Calculated properties

With GAM, we obtain for Ba2Zn4AlGaSn2 (space group Amm2) an E_f of -0.01 eV/atom.